{"formula": "(001) α-Si2Sr surface", "case": "6.5 Å thick", "xc": "hybrid DFT (HSE06)", "calculated Eg [eV]": 0.0, "experimental value": "bulk Si2Sr (Si2Sr type, P4332): band gap 0.04 eV (thermal gap from carrier density at 180-300 K, Hall carrier density)"}
{"formula": "Ge3Si2", "sg": "R-3m, No. 166", "case": "neutral Si self-interstitial, 30-atom host supercell, Ge-rich regime", "xc": "DFT (r2SCAN)", "remark": "doubtful: it includes the strain energy of another functional's geometry", "formation enthalpy [eV]": 4.0}
{"formula": "Al2PAs", "sg": "P-4m2", "xc": "LAK", "calculated largest energy gap near the Fermi level [eV]": 2.210, "calculated ε(lowest unoccupied) − ε(highest occupied) [eV]": 2.210}
{"formula": "CdMgO4Zn2", "sg": "Pm, No. 6", "case": "Au dopant on a Zn site (site 1 of 2), sublattice concentration 1/8", "xc": "DFT (LDA)", "calculated largest energy gap near the Fermi level [eV]": 0.502, "calculated ε(lowest unoccupied) − ε(highest occupied) [eV]": 0.029}
{"formula": "Cd3Hg3Se5Te", "sg": "P3m1, No. 156", "case": "neutral vacant Se site (site 5 of 5), 36-atom cell, μi = μi(pure element)", "xc": "SevenNet-0+D3(BJ) (machine-learned potential)", "formation enthalpy [eV]": 1.4}
{"formula": "ZrGa2", "sg": "Cmmm", "xc": "vdW-DF-C09", "calculated Eg [eV]": 0.0}
{"formula": "Ca2Y2CAs2", "sg": "P-6m2", "case": "(11-20) surface, 10.4 Å film", "xc": "DFT (LDA)", "remark": "doubtful", "DOS near EF (about ±0.2 eV) [states/eV per atom]": 0.181}
{"formula": "PtCu3", "sg": "Pmmm", "case": "(110) surface, 6.5 Å film", "xc": "DFT (PBEsol)", "work function Φ [eV]": 5.1}
{"formula": "Ba2HgO4Zn", "sg": "P4/mmm, No. 123", "case": "neutral vacant O site (5-fold site), biaxially strained by +2% in the (001) plane (ordered-cell indices), supercell of 32 atoms", "xc": "DFT (PBEsol)", "calculated ε(lowest unoccupied) − ε(highest occupied) [eV]": 0.225}
{"formula": "(010) GeO4Si surface", "sg": "Pmn21, No. 31", "case": "8.7 Å thick", "xc": "HSE06@PBE", "calculated smallest direct gap [eV]": 5.086}
{"formula": "(001) rutile O2Ti surface", "case": "4.4 Å thick", "xc": "DFT (PBE)", "electron affinity χ [eV]": 3.9, "experimental value": "O2Ti (rutile, P42/mnm): electron affinity 4 eV (single crystal, derived from Au barrier height, assuming effective mass 9 m0, Au Schottky barrier)"}
{"formula": "HfO8Si2Zr", "sg": "Imm2, No. 44", "xc": "LAK", "remark": "doubtful: it includes the strain energy of another functional's geometry", "ΔEf [eV atom⁻¹]": -3.2}
{"formula": "Bi2Sb4Te9", "sg": "C2/m, No. 12", "xc": "PET-OMAD-S+D3(BJ) (machine-learned potential)", "remark": "without LO-TO splitting", "highest optical phonon frequency at Γ [cm⁻¹]": 157}
{"formula": "AlN", "case": "2D sheet", "xc": "vdW-DF-cx", "calculated Eg [eV]": 3.1}
{"formula": "Al2NP", "case": "2D sheet", "xc": "DFT (LDA)", "ionization potential (IP) [eV]": 4.8}
{"formula": "SSnTe", "sg": "P3m1, No. 156", "case": "2D sheet, 1 monolayer", "xc": "PBEsol+D3", "DOS near EF (about ±0.2 eV) [states/eV per atom]": 0.383}